DFT results

According to HSE06 on r2SCAN geometries, an O atom (bonded to 1 In, 1 Ga and 1 Zn at 1.84 to 2.18 Å) in InGaZnO₄ in a low-density amorphous state at 5.53 g/cm³ (pristine, quenched model 5) (remark: such values missed their lab check; a learned potential made the glass; the sign means little, as η is near 1) has an oxygen-17 quadrupolar coupling C_Q of 3.51 MHz. At the LAK on r2SCAN geometries level, an O atom (bonded to 3 Ga; 3.51 Å from the defect) at interstitial H (charge -1; as H on metal; nearest metals Zn at 1.7 Å, In at 1.9 Å, Zn at 2.5 Å, Ga at 3.0 Å and In at 3.1 Å) in amorphous In-Ga-Zn oxide (In:Ga:Zn = 3:1:1) (remark: such values missed their lab check; a learned potential made the glass; usually not the lowest form at this charge) shows an oxygen-17 quadrupolar coupling C_Q of 5.66 MHz. According to r2SCAN with semicore states, an O atom (bonded to 3 In and 1 Ga at 1.93 to 2.22 Å) in amorphous In-Ga oxide (In:Ga = 3:1) (defect-free, quenched sample 3) (remark: such values missed their lab check; a learned potential made the glass) has an oxygen-17 quadrupolar coupling C_Q of -3.57 MHz. At the LAK on r2SCAN geometries level, an O atom (bonded to 2 In and 2 Zn; 3.52 Å from the defect) at an O vacancy (charge +2; the missing O was bonded to 1 In, 1 Ga and 2 Zn; nearest metals Zn at 1.9 Å, In at 2.4 Å, Zn at 2.8 Å, Ga at 2.8 Å and Ga at 3.6 Å) in amorphous InGaZnO_x (In/Ga/Zn molar ratio 2/1/1) (remark: such values missed their lab check; a learned potential made the glass; includes a lasting rearrangement of the glass) shows an oxygen-17 quadrupolar coupling C_Q of 1.65 MHz. According to r2SCAN meta-GGA, an O atom (bonded to 4 Zn; 3.10 Å from the defect) at an O vacancy holding one H (charge +1; as H on metal; the missing O was bonded to 2 In and 2 Zn; nearest metals Zn at 1.9 Å, In at 2.0 Å, In at 2.2 Å, Zn at 2.4 Å and Zn at 3.0 Å) in amorphous In-Ga-Zn oxide (In:Ga:Zn = 5:1:6) (remark: such values missed their lab check; a learned potential made the glass) has an oxygen-17 quadrupolar coupling C_Q of -1.55 MHz and an EFG asymmetry parameter η of 0.12. According to HSE06 on r2SCAN geometries, an O atom (bonded to 1 In and 3 Zn; 2.77 Å from the defect) at an O vacancy holding one H (charge -1; as H on metal; the missing O was bonded to 2 In and 2 Zn; nearest metals Zn at 1.8 Å, In at 2.0 Å, In at 2.3 Å, Zn at 2.4 Å and Zn at 3.3 Å) in a-In-Zn-O (cation ratio In:Zn = 1:3) (remark: such values missed their lab check; a learned potential made the glass; it may ionize in a larger cell; metals trap two of the electrons, and in HSE06 such forms are almost never as stable as charge +1) has an oxygen-17 quadrupolar coupling C_Q of 3.91 MHz. At the HSE06 on r2SCAN geometries level, an O atom (bonded to 3 In and 1 Zn; 3.87 Å from the defect) at interstitial H (charge +1; as a hydroxyl; nearest metals Zn at 2.3 Å, Zn at 2.4 Å, Zn at 2.8 Å, In at 2.9 Å and Zn at 2.9 Å) in amorphous In-Ga-Zn oxide (In:Ga:Zn = 4:2:3) (remark: such values missed their lab check; a learned potential made the glass) shows an oxygen-17 quadrupolar coupling C_Q of -2.60 MHz. At the r2SCAN meta-GGA level, an O atom (bonded to 3 In and 1 Zn; 3.26 Å from the defect) at an O vacancy (charge 0; the missing O was bonded to 1 In, 2 Ga and 1 Zn; nearest metals Ga at 1.6 Å, In at 1.7 Å, Ga at 2.5 Å, Zn at 2.6 Å and In at 3.8 Å) in amorphous InGaZnO_x (In/Ga/Zn molar ratio 1/2/1) (remark: such values missed their lab check; a learned potential made the glass) shows an oxygen-17 quadrupolar coupling C_Q of -3.41 MHz and an EFG asymmetry parameter η of 0.11.